First-principles data

With PBE0-D3(BJ) on r2SCAN+rVV10 geometries, we obtain for one Ar atom in Ta2O5 in non-crystalline form (bottleneck geometry for a single cell: centre to nearest atom of the empty glass 0.56 Å, ring composition 5 Ta and 5 O, shortest guest–glass separation Ar···O 2.55 Å) (remark: not checked against measurements; a learned potential made the glass; bonds of the glass change) an activation energy of permeability (peak of the lowest-barrier path across the glass, gas-phase reference) of 3.21 eV and a diffusion barrier (highest point on the lowest-barrier path through the glass, relative to the lowest-energy site) of 2.85 eV.